r2SCAN predicts that SrMn2N2 [No. 139] has a theoretical band gap of 0.70 eV.